Task: estimate the HSE06 on r2SCAN geometries result for the nearest metal to an H on metal at an O vacancy holding one H (charge -1; with two electrons trapped on metals) in underdense amorphous InGaZnO4 of density 5.24 g/cm³ (remark: such values missed their lab check; a learned potential made the glass; some sites may ionize in a larger cell; most sites are probably less stable than at charge +1).
Answer: average absolute value of e²qQ/h (C_Q) for ⁶⁷Zn at 8 such sites occupied by zinc 29.1 MHz, unsigned ⁶⁷Zn QCC (C_Q), min. over 8 Zn sites 16.6 MHz, largest absolute ⁶⁷Zn quadrupole coupling constant C_Q among 8 sites occupied by Zn 52.8 MHz and SD (1σ) of abs(C_Q) for ⁶⁷Zn over 8 Zn sites 12.9 MHz